r²SCAN predicts that bulk InSb (F-43m) in which 3.12% of the antimony sites are occupied by nitrogen (impurity density 4.5×10²⁰ cm⁻³) (neutral dopants periodically arranged on sites of -43m symmetry, undoped lattice constants from r2SCAN+rVV10) (remark: not checked against measurements) has a mean bond distance between the nitrogen atom and its first neighbours of 2.277 Å, a displacement of the N atom from its ideal lattice site of 0.00 Å and a ⟨d$_{NN}$⟩ of the replaced atom in the pure host of 2.824 Å.